With vdW-DF3-opt2, we obtain for BSe [P6_3/mmc] a density of states N(E) averaged over approximately EF ± 0.2 eV of 0.192 states/eV per atom and an average band velocity magnitude at EF of 10.44 10⁵ m/s. With r2SCAN, we obtain for RuIr2 [I4/mmm] (on the lattice of RuPt2) a density of states N(E) averaged over approximately EF ± 0.2 eV of 0.873 states/eV per atom, an average band velocity magnitude at EF of 6.293 10⁵ m/s, an isotropically averaged Drude plasma energy of 8.764 eV, an intraband plasma energy for polarisation parallel to the basal plane of 9.151 eV, a free-carrier plasma energy in the c direction of 7.934 eV and a directionally averaged resistivity–mean free path product of 4.832 10⁻¹⁶ Ω m². Calculations on Mg3Ti2 [R-3m] (at the lattice parameters of Mg3Hf2) with TM yield a density of states N(E) averaged over approximately EF ± 0.2 eV of 0.770 states/eV per atom. Calculations on LaZn2InGe [Imm2] with PBEsol yield a density of states N(E) averaged over approximately EF ± 0.2 eV of 0.422 states/eV per atom, an isotropically averaged Drude plasma energy of 3.589 eV and a directionally averaged resistivity–mean free path product of 20.83 10⁻¹⁶ Ω m². Calculations on Hf3Se2 [I4/mmm] (+0.5% uniaxial strain along [110]) with r2SCAN+D3(BJ) yield a density of states N(E) averaged over approximately EF ± 0.2 eV of 0.293 states/eV per atom, a total energy per atom referenced to zero strain of 0.479 meV atom⁻¹ and a uniaxial stress (+ tensile, − compressive) of 1.317 GPa. With mBEEF, we obtain for SrMgZnAl [F-43m] (P = 1.5 GPa) a density of states N(E) averaged over approximately EF ± 0.2 eV of 0.314 states/eV per atom and an average band velocity magnitude at EF of 9.067 10⁵ m/s. With LDA, we obtain for Mn2OsSn [F-43m] (at the lattice parameters of Mn2FeSn) a density of states N(E) averaged over approximately EF ± 0.2 eV of 0.421 states/eV per atom, an average band velocity magnitude at EF of 2.796 10⁵ m/s, a spin polarisation near the Fermi level of 56.73 % and a maximum local spin moment of 2.364 Bohr magnetons. Calculations on NbTaMo4 [P3m1] with HSE06 yield a density of states N(E) averaged over approximately EF ± 0.2 eV of 0.438 states/eV per atom. Calculations on EuCu2Sn2 [C2/m] (on the lattice of CaCu2Sn2) with HSE06 (remark: doubtful) yield a density of states N(E) averaged over approximately EF ± 0.2 eV of 0.307 states/eV per atom. With LDA, we obtain for NbMo2Se2Te4 [P3m1] a density of states N(E) averaged over approximately EF ± 0.2 eV of 0.490 states/eV per atom. With HSE06, we obtain for NiAs-type NbS [P6_3/mmc] (-1% uniaxial deformation along [1-100]) a density of states N(E) averaged over approximately EF ± 0.2 eV of 0.545 states/eV per atom, an average band velocity magnitude at EF of 6.650 10⁵ m/s, a total energy per atom referenced to zero strain of 0.915 meV atom⁻¹ and a uniaxial stress (+ tensile, − compressive) of -2.126 GPa. With PBEsol, we obtain for MnFeAl2 [P4/mmm] ((100) plane strained biaxially by -1%) a density of states N(E) averaged over approximately EF ± 0.2 eV of 0.809 states/eV per atom, an average band velocity magnitude at EF of 2.631 10⁵ m/s, a spin polarisation near the Fermi level of -58.93 %, a maximum local spin moment of 2.150 Bohr magnetons, a total energy per atom referenced to zero strain of 2.161 meV atom⁻¹ and a mean in-plane stress (negative in compression) of -2.954 GPa. With r2SCAN, we obtain for AuRhIn2 [P4/mmm] a density of states N(E) averaged over approximately EF ± 0.2 eV of 0.408 states/eV per atom, an average band velocity magnitude at EF of 7.555 10⁵ m/s, an isotropically averaged Drude plasma energy of 6.424 eV, an intraband plasma energy for polarisation parallel to the basal plane of 6.705 eV, a free-carrier plasma energy in the c direction of 5.821 eV and a directionally averaged resistivity–mean free path product of 10.42 10⁻¹⁶ Ω m². With AM05+U, we obtain for YLaAl4 [F-43m] (at the lattice parameters of YScAl4) a density of states N(E) averaged over approximately EF ± 0.2 eV of 0.650 states/eV per atom. With PBEsol, we obtain for InAl2PSb2 [P3m1] a density of states N(E) averaged over approximately EF ± 0.2 eV of 0.048 states/eV per atom, a polycrystalline shear modulus in the Voigt-Reuss-Hill approximation of 26.98 GPa, an aggregate Young's modulus Y (VRH) of 69.68 GPa, an elastic constant C11 of 93.00 GPa, an elastic constant C12 of 37.56 GPa and an elastic constant C13 of 32.26 GPa. Calculations on Mo2C [P-31m] with LDA yield a density of states N(E) averaged over approximately EF ± 0.2 eV of 0.633 states/eV per atom. Calculations on Fr2CuCl5 [P4/mmm] with r2SCAN yield a density of states N(E) averaged over approximately EF ± 0.2 eV of 0.368 states/eV per atom, a spin polarisation near the Fermi level of 63.46 % and a maximum local spin moment of 0.533 Bohr magnetons. With MS0, we obtain for SrMgAg2Ga2 [P-3m1] a density of states N(E) averaged over approximately EF ± 0.2 eV of 0.338 states/eV per atom. With LDA, we obtain for AgCd2Ga [R3m] (at the lattice parameters of AgZn2Ga) a density of states N(E) averaged over approximately EF ± 0.2 eV of 0.245 states/eV per atom and an average band velocity magnitude at EF of 10.67 10⁵ m/s. With HSEsol, we obtain for Pb2IrO3 [Immm] a density of states N(E) averaged over approximately EF ± 0.2 eV of 0.218 states/eV per atom. With r2SCAN, we obtain for Nb7W [I4/mmm] a density of states N(E) averaged over approximately EF ± 0.2 eV of 1.232 states/eV per atom. Calculations on Zr3Ti3Ge2Si [P-62m] with OFR2 yield a density of states N(E) averaged over approximately EF ± 0.2 eV of 0.602 states/eV per atom. With r2SCAN, we obtain for Cu2GeS3 [Imm2] (-1.2% uniaxial deformation along [001]) a density of states N(E) averaged over approximately EF ± 0.2 eV of 0.068 states/eV per atom, a total energy per atom referenced to zero strain of 0.482 meV atom⁻¹ and a uniaxial stress (+ tensile, − compressive) of -0.684 GPa. Calculations on TiAl2 [P6/mmm] with TM yield a density of states N(E) averaged over approximately EF ± 0.2 eV of 0.961 states/eV per atom and an average band velocity magnitude at EF of 2.644 10⁵ m/s.